{"compound": "CsNaOsO4", "space_group": "I-4, #82", "method": "PBEsol", "remark": "without LO-TO splitting", "highest zone-center phonon frequency [cm-1]": 888}
{"compound": "ordered ZnSn0.75Ge0.25N2", "space_group": "P1, #1", "method": "PET-OMat-S+D3(BJ) (machine-learned potential)", "volume [Å³/atom]": 13.1}
{"compound": "TiTaWAl", "space_group": "P4mm, #99", "method": "PET-OMat-S (machine-learned potential)", "formation energy [eV/atom]": -0.23}
{"compound": "Ag5Al", "space_group": "P4/mmm, #123", "system": "+0.75% axial strain in the [100] direction", "method": "LDA", "volume [Å³/atom]": 15.9}
{"compound": "ordered MoS0.5Se0.5Te", "space_group": "Pm, #6", "system": "at the lattice parameters of Ti2SSeTe2", "method": "rVV10", "remark": "without LO-TO splitting", "highest zone-center phonon frequency [cm-1]": 357}
{"compound": "LuInW2O8", "space_group": "P-3m1", "method": "HSE06", "formation energy [eV/atom]": -2.34}
{"compound": "SrLaRu2Sn2", "space_group": "P4mm", "method": "r2SCAN", "remark": "doubtful", "phonon-limited resistivity at 300 K [μΩ cm]": 109.2}
{"compound": "ordered MgS0.25Te0.5Se0.25", "space_group": "Pm, #6", "method": "LDA+SOC", "shear modulus (Hill average) [GPa]": 14.36, "Young's modulus (Hill average) [GPa]": 38.94, "highest zone-centre vibration of the computed cell [cm⁻¹]": 334.4, "energy of mixing from Mg4STe3 and Mg4SSe3 in the Amm2 structure [meV/atom]": 15.66, "Poisson's ratio (Hill average)": 0.356, "longitudinal speed of sound in a polycrystal [km/s]": 4.293}
{"compound": "BaMgC2N4", "space_group": "P2/m, #10", "method": "r2SCAN", "volume [Å³/atom]": 14.8}
{"compound": "CaCuAg", "space_group": "Imma, #74", "method": "PBEsol", "longitudinal speed of sound in a polycrystal [km/s]": 3.956, "transverse speed of sound in a polycrystal [km/s]": 1.831, "elastic Debye temperature [K]": 230.2}
{"compound": "ordered Sn0.5Ge0.5S0.5Se0.5", "space_group": "Pmmn, #59", "method": "optB88-vdW", "volume [Å³/atom]": 25.6}
{"compound": "V2Pd5Pt", "space_group": "I4/mmm", "method": "r2SCAN", "remark": "not the ground state", "density of states within about 0.2 eV of the Fermi level [states/eV per atom]": 0.899, "spin polarisation near the Fermi level [%]": 63.64, "largest spin moment on one atom [μB]": 1.728}
{"compound": "Ta6NiPt3", "space_group": "Amm2", "system": "-1.5% biaxial strain in the (100) plane", "method": "HSE12s", "volume [Å³/atom]": 16.2}
{"compound": "NaAgPo", "space_group": "P4/nmm, #129", "method": "HSE06", "volume [Å³/atom]": 27.7}
{"compound": "Na2GeSeTe", "space_group": "P21/m", "method": "LDA", "remark": "doubtful: it includes the strain energy of another functional's geometry", "formation energy [eV/atom]": -0.63}
{"compound": "Hf2ZrSnSe8", "space_group": "P3m1, #156", "method": "optB88-vdW", "formation energy [eV/atom]": -1.16}
{"compound": "Cu3Ge", "space_group": "Pm-3m, #221", "method": "HSE06", "remark": "doubtful: it includes the strain energy of another functional's geometry", "formation energy [eV/atom]": 0.00}
{"compound": "Pt2AgCu5", "space_group": "I4/mmm", "method": "HSE06", "theoretical band gap [eV]": 0.00}
{"compound": "MoCuNi2", "space_group": "I-4m2, #119", "method": "PBEsol", "remark": "without LO-TO splitting", "highest zone-center phonon frequency [cm-1]": 275}
{"compound": "AgAl7", "space_group": "C2/m, #12", "system": "at the lattice parameters of CuAl7", "method": "PBEsol", "electron-phonon coupling constant λ": 0.373, "electrons' mean free path at 300 K [nm]": 15.09}
{"compound": "Cs2MgH4", "space_group": "I4/mmm, #139", "system": "-1.6% axial strain in the [100] direction", "method": "r2SCAN", "lowest optical phonon at the zone centre (negative if imaginary) [cm⁻¹]": 61.63}
{"compound": "In4NAs2Sb", "space_group": "R3m", "method": "HSE06", "volume [Å³/atom]": 26.5}
{"compound": "V5Mo3", "space_group": "P4/mmm, #123", "method": "HSEsol+SOC", "volume [Å³/atom]": 13.5}
{"compound": "CoAg5", "space_group": "Cmmm, #65", "method": "vdW-DF-cx", "remark": "not the ground state", "density of states within about 0.2 eV of the Fermi level [states/eV per atom]": 0.968, "spin polarisation near the Fermi level [%]": -71.76, "largest spin moment on one atom [μB]": 1.697}